## BP in #216, cleavage fracture on (111) planes, fracture surfaces ending in B and P layers respectively, originally 1.96 Å apart
r²SCAN results
remark: on a k-mesh that may miss the band edges
calculated bandgap at a rigid opening displacement of 1.05 Å: 0.84 eV
calculated bandgap at a rigid opening displacement of 1.4 Å: 0.32 eV
calculated bandgap at a rigid opening displacement of 1.9 Å: 0.00 eV
calculated bandgap at a rigid opening displacement of 2.6 Å: 0.00 eV
calculated bandgap at a rigid opening displacement of 3.6 Å: 0.00 eV

## GaP in F-43m, in shear on (111) along [-1-12], other stresses relaxed
r²SCAN results
remark: on a k-mesh that may miss the band edges
calculated E_gap (shear strain = 17.5%): 0.27 eV
calculated E_gap (shear strain = 21%): 0.00 eV
calculated E_gap (shear strain = 24.5%): 0.00 eV
calculated E_gap (shear strain = 28%): 0.00 eV
calculated E_gap (shear strain = 30.2%): 0.00 eV
calculated E_gap (shear strain = 31.5%): 0.00 eV